rutile-structured TiO2 with Ti-site co-substitution of 2 Y and 1 Mo per 16-f.u. supercell, lowest-energy configuration found, relaxed to zero stress, space group P1, parent rutile axes with a ≤ b by PBEsol on r²SCAN+rVV10 geometries (remark: not checked against measurements; the rutile cell is partly reconstructed; the rutile cell can't hold a distortion that may lower it) → mean Born effective charge of Mo along a 7.27 e, mean Born effective charge of Mo along b 7.33 e, mean Born effective charge of Mo along c 7.84 e, mean Born effective charge of O along a -2.87 e, mean Born effective charge of O along b -2.89 e, mean Born effective charge of O along c -3.39 e